When Na₂Mg₆(CO₃)₇ (P-3c1) (species: CO2, start: crystal) is calculated with r2SCAN, the weight fraction released as CO₂ in the first step is 36 %.